Calculations on Cd(Al) (site 1 of 4) in monoclinic Ga2Al2NP3 in Pm, #6 (substituted fraction x = 1/8) with r2SCAN+SOC yield a substitution energy of 2.46 eV.
Calculations on Mn(Co) (next to 9 Co, 1 Fe and 2 Ni) in triclinic FeCo7Ni2 in P-1, #2 (substituted fraction x = 1/21) with DFT (PBEsol) yield a substitution energy of 0.35 eV.
With DFT (PBEsol), we obtain for a neutral Rh vacancy (site 2 of 5) in WRh5 in Amm2 (36-atom cell, W-rich) a defect formation energy of 2.00 eV.
With r2SCAN+SOC, we obtain for the trigonal BaZrPd2Sb2(11-20) surface in P-3m1, #164 (9.1 Å thick) an ionization potential of 3.56 eV.
With DFT (PBEsol), we obtain for the tetragonal Ca2Pd3(100) surface in P4/mbm, #127 (3.5 Å thick) a density of states within about 0.2 eV of the Fermi level of 0.448 states/eV per atom.
Calculations on Al2Te5 in I4/m with PET-OMat-S (machine-learned potential) yield an elastic constant C44 of 17.48 GPa, a Poisson's ratio (Hill average) of 0.073, a longitudinal speed of sound in a polycrystal of 2.719 km/s, a transverse speed of sound in a polycrystal of 1.845 km/s and an elastic Debye temperature of 184.3 K.
With DD-PBE0, we obtain for 2H-gallium arsenide a theoretical widest gap near the Fermi level of 1.071 eV and a theoretical gap between filled and empty levels of 1.071 eV. Experiment gives GaAs (phase not stated) a band gap of 1.43 eV (near room temperature).
Calculations on the monoclinic AgZn4(100) surface in C2/m, #12 (11.8 Å thick) with DFT (PBEsol) yield a work function of 4.27 eV.
Calculations on rhombohedral YInSe3 in R3m, #160 with rVV10 yield a bulk modulus of 36 GPa.
Calculations on the tetragonal SrSc2In3(101) surface in P4/mmm, #123 (13.8 Å thick) with DFT (PBEsol) yield a density of states within about 0.2 eV of the Fermi level of 0.790 states/eV per atom.
Calculations on Sb(P) in tetragonal Ba4P2S in I41/amd, #141 (substituted fraction x = 1/8) with HSE06 hybrid DFT (remark: doubtful: it includes the strain energy of another functional's geometry) yield a substitution energy of 0.24 eV.
With DFT (PBEsol), we obtain for the monoclinic Ga4NP2As(010) surface in Cm, #8 (5.6 Å thick) an ionization potential of 5.33 eV.
Calculations on Hg(In) (next to 4 Hf, 4 In and 4 Mg) in tetragonal MgHf2In3 in P4/mmm, #123 (16.7% Hg doping) with r2SCAN meta-GGA yield a lattice constant a of 3.125 Å, a lattice constant c of 13.11 Å, a mean distance from the doped site to its 12 nearest neighbours of 3.099 Å and a change in volume per atom of -1.172 %.
With DFT-LDA, we obtain for Au(Zn) in tetragonal AgCuZnSnTe4 in I-4, #82 (substituted fraction x = 1/5) (remark: doubtful: it includes the strain energy of another functional's geometry) a substitution energy of 0.69 eV.
With HSE06 hybrid DFT, we obtain for the orthorhombic Rb2AgVSe4(100) surface in Fddd, #70 (4.4 Å thick) a largest spin moment on one atom of 2.599 μB.
Calculations on neutral V(Ta) in a sheet of NaTaOCl4 (28-site supercell) with HSEsol yield an electron affinity of 7.58 eV.
Calculations on the orthorhombic Cu2SiSe3(100) surface in Cmc21, #36 (17.2 Å thick) with DFT-LDA yield an electron affinity of 3.96 eV.
With r2SCAN meta-GGA, we obtain for the M'-type ytterbium tantalate(010) surface (10.7 Å thick) (remark: 4f levels left out) an ionization potential of 8.05 eV.
With HSE06 hybrid DFT, we obtain for the (10-10) surface of K4ZnSb2 in R-3m (5.1 Å film) a theoretical smallest direct gap of 0.660 eV.
With r2SCAN meta-GGA, we obtain for Ir(Co) in cubic Co4InO8 in F-43m, #216 (substituted fraction x = 1/8) a density of states within about 0.4 eV of the Fermi level of 0.649 states/eV per atom, a spin polarisation near the Fermi level of -34.99 %, a net spin moment of the cell of 1.996 μB and a largest spin moment on one atom of 0.483 μB.
With DFT-LDA, we obtain for MgYNiCu in F-43m a density of states within about 0.2 eV of the Fermi level of 0.675 states/eV per atom and a mean Fermi velocity of 5.332 10⁵ m/s.
Calculations on neutral V(Ga) (site 5 of 8) in rhombohedral Ga4P3As in R3m, #160 (48-site supercell) with r2SCAN meta-GGA yield a mean outward shift of the defect site's first shell of neighbours of -0.090 Å and a largest shift of a host atom of 0.122 Å.
With HSE06 hybrid DFT, we obtain for the monoclinic Mg3ZnIn(100) surface in C2/m, #12 (10.0 Å thick) a density of states within about 0.2 eV of the Fermi level of 0.308 states/eV per atom.
Calculations on CrAuSe4 in P2/m with M06 yield a theoretical widest gap near the Fermi level of 1.427 eV, a theoretical gap between filled and empty levels of 1.427 eV and a largest spin moment on one atom of 3.282 μB.